Simulation summary

According to SevenNet-0 (machine-learned potential), MgCu2SiS3Se [Cm] has an incompressibility of 69 GPa.

At the PET-OMat-S (machine-learned potential) level, Ca2Cu2Sn [No. 65] (remark: doubtful: it relaxed to a cell whose proportions differ from the given one's by over 8%) shows an incompressibility of 47 GPa.

According to DFT (PBEsol), KNiF2Cl2 [No. 123] has an incompressibility of 55 GPa.

According to PET-OMat-S (machine-learned potential), CuTl2PSe2 [No. 119] has an incompressibility of 46 GPa.

At the DFT (PBEsol) level, AlNbO4 [No. 15] shows an incompressibility of 237 GPa.

According to DFT (PBEsol), ScPtAl [No. 189] has an incompressibility of 132 GPa.

According to hybrid DFT (HSE06), Y2Co2RhGe [No. 12] has an incompressibility of 134 GPa.

According to DFT (PBEsol), ordered Ti3In0.5Ga0.5 [No. 187] has an incompressibility of 123 GPa.